Calculated properties

Crystal & Symmetry & Case & Theory & Remark & Result \\
\hline
triclinic ordered Hf$_{0.5}$Zr$_{0.5}$O$_{2}$ & #2 & Zr-site B, ordered alloy, chemical potentials referenced to the elemental phases & r²SCAN with HSE06 band edges & not checked against measurements & energy of defect formation with the Fermi level at the gap centre 5.59 eV; energetically most favorable charge state, Fermi level halfway between VBM and CBM -1 e \\
GeAsSe & Pnna & interstitial F, with the pure elements as reservoirs & r²SCAN+rVV10 with HSE06 band edges & a lower state may be missing; not checked against measurements & energy of defect formation with the Fermi level at the gap centre -1.88 eV; energetically most favorable charge state, Fermi level halfway between VBM and CBM -1 e \\
paratellurite (tellurium dioxide) & - & interstitial C, optimal growth conditions for doping, C at -0.92 eV on a chemical-potential scale where the pure element is 0 & r²SCAN with HSE06 band edges & a lower state may be missing; not checked against measurements & energy of defect formation with the Fermi level at the gap centre 3.03 eV \\
B3 aluminum phosphide & - & Al-site Fe, μ$_{i}$ = μ$_{i}$(pure element) for every species & rev-vdW-DF2 with HSE06 band edges & not checked against measurements & energy of defect formation with the Fermi level at the gap centre 2.39 eV; energetically most favorable charge state, Fermi level halfway between VBM and CBM 0.00 e \\
tetragonal BaTiO3 & P4mm & In on Ba's site, with the pure elements as reservoirs & rev-vdW-DF2 with HSE06 band edges & the perfect host is probably unstable at 0 K; not checked against measurements & energy of defect formation with the Fermi level at the gap centre 4.85 eV; energetically most favorable charge state, Fermi level halfway between VBM and CBM 1 e \\
rutile GeO2 & P42/mnm & Zr on Ge's site, with the pure elements as reservoirs & rev-vdW-DF2 with HSE06 band edges & not checked against measurements & energy of defect formation with the Fermi level at the gap centre -3.80 eV; energetically most favorable charge state, Fermi level halfway between VBM and CBM 0.00 e \\
cuprite copper(I) oxide & - & Cu-site In, μ$_{i}$ = μ$_{i}$(pure element) for every species & r²SCAN with HSE06 band edges & not converged with the cell's size; not checked against measurements & energy of defect formation with the Fermi level at the gap centre 0.27 eV; energetically most favorable charge state, Fermi level halfway between VBM and CBM 0.00 e \\
rhombohedral ZnInGaO$_{4}$ (indium gallium zinc oxide) & #160 & Ga-site Ce, μ$_{i}$ = μ$_{i}$(pure element) for every species & HSE06 & a hybrid suits this metal reservoir poorly; not checked against measurements & energy of defect formation with the Fermi level at the gap centre -3.96 eV; energetically most favorable charge state, Fermi level halfway between VBM and CBM 1 e; formation energy in the +1 charge state with the Fermi level at the valence band maximum -5.48 eV; formation energy in the 0 charge state with the Fermi level at the valence band maximum -2.71 eV \\
rutile titanium dioxide & #136 & interstitial Ag, μ$_{i}$ = μ$_{i}$(pure element) for every species & HSE06 & a lower state may be missing; not checked against measurements & energy of defect formation with the Fermi level at the gap centre 3.14 eV; energetically most favorable charge state, Fermi level halfway between VBM and CBM 1 e; formation energy in the +3 charge state with the Fermi level at the valence band maximum -1.32 eV; formation energy in the +1 charge state with the Fermi level at the valence band maximum 1.44 eV \\
CuAu-ordered Ga$_{0.5}$Al$_{0.5}$As & #115 & Al-site Na, ordered alloy, chemical potentials referenced to the elemental phases & r²SCAN with HSE06 band edges & not checked against measurements & energy of defect formation with the Fermi level at the gap centre 2.40 eV; energetically most favorable charge state, Fermi level halfway between VBM and CBM -2 e \\
wurtzite GaN & P63mc & Ba on Ga's site, with the pure elements as reservoirs & r²SCAN with HSE06 band edges & not converged with the cell's size; not checked against measurements & energy of defect formation with the Fermi level at the gap centre 4.26 eV; energetically most favorable charge state, Fermi level halfway between VBM and CBM -1 e \\
zinc-blende CdS & F-43m & interstitial Na, with the pure elements as reservoirs & HSE06 & a lower state may be missing; not checked against measurements & energy of defect formation with the Fermi level at the gap centre -0.95 eV; energetically most favorable charge state, Fermi level halfway between VBM and CBM 1 e; formation energy in the +1 charge state with the Fermi level at the valence band maximum -2.01 eV \\
molybdenite (molybdenum disulphide) & #194 & Mo-site Sc, μ$_{i}$ = μ$_{i}$(pure element) for every species & HSE06 & a hybrid suits this metal reservoir poorly; not checked against measurements & energy of defect formation with the Fermi level at the gap centre -0.23 eV; energetically most favorable charge state, Fermi level halfway between VBM and CBM -1 e; formation energy in the -1 charge state with the Fermi level at the valence band maximum 0.50 eV; formation energy in the -2 charge state with the Fermi level at the valence band maximum 1.39 eV \\
wurtzite beryllium oxide & #186 & Be-site Cu, μ$_{i}$ = μ$_{i}$(pure element) for every species & r²SCAN with HSE06 band edges & not checked against measurements & energy of defect formation with the Fermi level at the gap centre 5.73 eV; energetically most favorable charge state, Fermi level halfway between VBM and CBM -1 e \\
zinc-blende gallium antimonide & #216 & Ga-site Mo, μ$_{i}$ = μ$_{i}$(pure element) for every species & HSE06 & an unsure finite-size correction; a hybrid suits this metal reservoir poorly; not checked against measurements & energy of defect formation with the Fermi level at the gap centre 2.95 eV; energetically most favorable charge state, Fermi level halfway between VBM and CBM 0.00 e; formation energy in the +1 charge state with the Fermi level at the valence band maximum 2.70 eV; formation energy in the 0 charge state with the Fermi level at the valence band maximum 2.95 eV; formation energy in the -1 charge state with the Fermi level at the valence band maximum 3.64 eV \\
cubic dysprosia & - & O-site As, μ$_{i}$ = μ$_{i}$(pure element) for every species & HSE06 & the guest's 4f shell is frozen; not checked against measurements & energy of defect formation with the Fermi level at the gap centre 7.11 eV; energetically most favorable charge state, Fermi level halfway between VBM and CBM 1 e; formation energy in the +3 charge state with the Fermi level at the valence band maximum 0.28 eV; formation energy in the +1 charge state with the Fermi level at the valence band maximum 4.37 eV; formation energy in the -1 charge state with the Fermi level at the valence band maximum 11.22 eV \\
ferroelectric LiNbO3 & R3c & Sb on Li's site, with the pure elements as reservoirs & r²SCAN with HSE06 band edges & an unsure finite-size correction; not checked against measurements & energy of defect formation with the Fermi level at the gap centre 0.78 eV; energetically most favorable charge state, Fermi level halfway between VBM and CBM 4 e \\
zinc-blende gallium arsenide & - & interstitial Si, μ$_{i}$ = μ$_{i}$(pure element) for every species & HSE06 & a lower state may be missing; not checked against measurements & energy of defect formation with the Fermi level at the gap centre 4.03 eV; energetically most favorable charge state, Fermi level halfway between VBM and CBM 2 e; formation energy in the +2 charge state with the Fermi level at the valence band maximum 2.67 eV \\
ceria (CeO2) & Fm-3m & interstitial Mg, with the pure elements as reservoirs & r²SCAN with HSE06 band edges & a lower state may be missing; not checked against measurements & energy of defect formation with the Fermi level at the gap centre -1.62 eV; energetically most favorable charge state, Fermi level halfway between VBM and CBM 2 e \\
ferroelectric orthorhombic zirconium dioxide & - & Zr-site Er, μ$_{i}$ = μ$_{i}$(pure element) for every species & rev-vdW-DF2 with HSE06 band edges & the guest's 4f shell is frozen; not checked against measurements & energy of defect formation with the Fermi level at the gap centre 0.56 eV; energetically most favorable charge state, Fermi level halfway between VBM and CBM -1 e \\
alpha-germanium selenide & #62 & Ge-site Ru, μ$_{i}$ = μ$_{i}$(pure element) for every species & rev-vdW-DF2 with HSE06 band edges & not checked against measurements & energy of defect formation with the Fermi level at the gap centre 1.36 eV; energetically most favorable charge state, Fermi level halfway between VBM and CBM 0.00 e \\
ferroelectric lithium tantalate & - & Li-site P, μ$_{i}$ = μ$_{i}$(pure element) for every species & rev-vdW-DF2 with HSE06 band edges & not checked against measurements & energy of defect formation with the Fermi level at the gap centre 1.06 eV; energetically most favorable charge state, Fermi level halfway between VBM and CBM 4 e \\
hexagonal La2O3 & P-3m1 & Ti on La's site, with the pure elements as reservoirs & r²SCAN with HSE06 band edges & not checked against measurements & energy of defect formation with the Fermi level at the gap centre 0.72 eV; energetically most favorable charge state, Fermi level halfway between VBM and CBM 1 e \\
rhombohedral ordered PbZr$_{0.5}$Ti$_{0.5}$O$_{3}$ & #160 & Pb-site Si, Wyckoff 3a site with 9 O neighbours, mean distance 2.77 Å, chemical potentials set to the elemental phases & rev-vdW-DF2 with HSE06 band edges & not checked against measurements & energy of defect formation with the Fermi level at the gap centre -1.56 eV; energetically most favorable charge state, Fermi level halfway between VBM and CBM 2 e \\
monoclinic As$_{2}$Se$_{3}$ (arsenic selenide) & #12 & interstitial Na, μ$_{i}$ = μ$_{i}$(pure element) for every species & HSE06 & a lower state may be missing; not checked against measurements & energy of defect formation with the Fermi level at the gap centre -1.35 eV; energetically most favorable charge state, Fermi level halfway between VBM and CBM 1 e; formation energy in the +1 charge state with the Fermi level at the valence band maximum -1.86 eV \\
wurtzite zinc oxide & - & Zn-site In, μ$_{i}$ = μ$_{i}$(pure element) for every species & r²SCAN with HSE06 band edges & not checked against measurements & energy of defect formation with the Fermi level at the gap centre -0.54 eV; energetically most favorable charge state, Fermi level halfway between VBM and CBM 1 e \\
rutile tin dioxide & #136 & interstitial Zn, μ$_{i}$ = μ$_{i}$(pure element) for every species & rev-vdW-DF2 with HSE06 band edges & a lower state may be missing; not checked against measurements & energy of defect formation with the Fermi level at the gap centre -0.94 eV; energetically most favorable charge state, Fermi level halfway between VBM and CBM 2 e \\
zinc-blende Ge$_{0.5}$Si$_{0.5}$ & - & Si-site Ga, μ$_{i}$ = μ$_{i}$(pure element) for every species & rev-vdW-DF2 with HSE06 band edges & not checked against measurements & energy of defect formation with the Fermi level at the gap centre 0.06 eV; energetically most favorable charge state, Fermi level halfway between VBM and CBM -1 e \\
monoclinic Al$_{7}$BN$_{8}$ & #8 & interstitial P, ordered alloy, chemical potentials referenced to the elemental phases & rev-vdW-DF2 with HSE06 band edges & a lower state may be missing; not checked against measurements & energy of defect formation with the Fermi level at the gap centre 4.43 eV; energetically most favorable charge state, Fermi level halfway between VBM and CBM 1 e \\
h-boron nitride & - & N-site S, μ$_{i}$ = μ$_{i}$(pure element) for every species & HSE06 & not checked against measurements & energy of defect formation with the Fermi level at the gap centre 4.75 eV; energetically most favorable charge state, Fermi level halfway between VBM and CBM 1 e; formation energy in the +1 charge state with the Fermi level at the valence band maximum 1.99 eV; formation energy in the 0 charge state with the Fermi level at the valence band maximum 5.99 eV; formation energy in the -1 charge state with the Fermi level at the valence band maximum 10.39 eV \\
zinc-blende AlAs & F-43m & interstitial Cu, with the pure elements as reservoirs & HSE06 & a lower state may be missing; not checked against measurements & energy of defect formation with the Fermi level at the gap centre 1.07 eV; energetically most favorable charge state, Fermi level halfway between VBM and CBM 1 e; formation energy in the +1 charge state with the Fermi level at the valence band maximum 0.02 eV \\
InAl7N8 & Cm & Ru on In's site, an ordered alloy, with the pure elements as reservoirs & rev-vdW-DF2 with HSE06 band edges & not checked against measurements & energy of defect formation with the Fermi level at the gap centre 2.36 eV; energetically most favorable charge state, Fermi level halfway between VBM and CBM 1 e \\